1. H-terminated Si(001)-(2×1), reaction H* + H* → H2(g) (recombinative desorption) at the two atoms of one dimer (Si-H and Sn-H), in-plane supercell area 2.36 nm²: rev-vdW-DF2//r²SCAN+rVV10 (remark: not checked against measurements; the surface rearranged as it relaxed) E_rxn to fully separated products 1.17 eV, energy change of reaction up to the adsorbed products 1.10 eV, energy of desorption of the gaseous product 0.07 eV
2. Mo(110) with 3.6 Cl per nm² on its terrace, etch step *MoCl3 + *Cl → MoCl4(g) (the Mo is an adatom, and takes Cl from the terrace), 1.12 nm² cell: r²SCAN+rVV10 (remark: not checked against measurements; a structure isn't fully relaxed) reverse reaction barrier with the products still adsorbed 0.48 eV
3. Ru2Al3 (I4/mmm, no. 139), N trapped at a vacancy of Ru, vacancy creation plus N insertion beside 5 Al, NH3 dissociating to supply N and give off H2, removed Ru at the pure element's chemical potential: PBEsol on rescaled r²SCAN geometries (remark: not checked against measurements) heat of solution without zero-point correction 2.87 eV, E_sol incl. r2SCAN ZPE 2.46 eV
4. the gas-phase dissociation ZnMe(NCO)⁺ → ZnMe⁺ + NCO: ωB97M-V//ωB97X-D3(BJ) (remark: not checked against measurements) energy change on dissociation at 0 K 1.63 eV
5. reactant complex of the gas-phase protolysis MoH2Cp2 + HCOOH → MoH(HCOO)Cp2 + H2, in the singlet electronic state: ωB97M-V//ωB97X-D3(BJ) (remark: not checked against measurements) enthalpy at 298 K with respect to the infinitely separated reactants -39.3 kJ mol⁻¹
6. t-phase ZrO2 (space group P42/nmc) with 3.12 cation% Ti, zero pressure, one Zr31TiO64 SQS: LDA (remark: not checked against measurements) ε∞ (mean) 5.64
7. gas-phase dissociative electron attachment e⁻ + Si(OEt)2 → Si(OEt) + OEt⁻: B2GP-PLYP-D3(BJ)//ωB97X-D3(BJ) (remark: not checked against measurements) 0 K thermochemical threshold energy 3.14 eV
8. aqueous reaction with reactants NH2OH and Si(OH)3(OSiF3) and products SiF3(ONH2) and Si(OH)4, 1 M in pure H2O, no dissociation, no explicit solvent waters: ωB97M-V/SMD//B3LYP-D4 (remark: checked against only a few measurements) free-energy change ΔG from reactants to products at 25 °C 17.3 kJ mol⁻¹, electronic energy of reaction 22.1 kJ mol⁻¹
9. adsorbed atomic O on Al-terminated RuAl(100): rev-vdW-DF2 (remark: this method missed its lab check) reaction energy of formation from gaseous H2O and gaseous H2 -1.11 eV
10. InGaZnO4 in the amorphous state, In atom (neighbours O at 2.03, 2.04, 2.05 and 2.09 Å; nearest metal Ga at 3.24 Å; 5.73 Å from the defect) at an O vacancy (charge +1; the missing O was bonded to 2 In, 1 Ga and 1 Zn; nearest metals In at 2.0 Å, Zn at 2.2 Å, Ga at 2.3 Å, In at 2.8 Å and Zn at 3.2 Å): LAK on r²SCAN geometries (remark: not checked against measurements; a learned potential made the glass; it may ionize in a larger cell; the isotropic part lacks core polarization; this form is never the stable one in HSE06) isotropic ¹¹⁵In HFCC 48.2 MHz, ¹¹⁵In hyperfine coupling tensor principal component (smallest in magnitude) 47.4 MHz, A_mid(¹¹⁵In) (hyperfine principal value of intermediate magnitude) 47.8 MHz, largest-magnitude principal value of the ¹¹⁵In hyperfine tensor 49.4 MHz
11. dissociation of adsorbed CH3F into CH3* and F* on Si-terminated t-MoSi2(112) (tetragonal): r²SCAN+rVV10//rev-vdW-DF2 (remark: the same calculation in rev-vdW-DF2 missed its lab check; a structure isn't fully relaxed) reaction barrier measured from the adsorbed reactant 0.49 eV, energy of the activated complex relative to the reactant in the gas phase 0.24 eV
12. IrAl (Pm-3m, no. 221), Vac_Al center: RPBE (remark: the same calculation in r2SCAN missed its lab check on diffusion in compounds) activation barrier for hopping 2.21 eV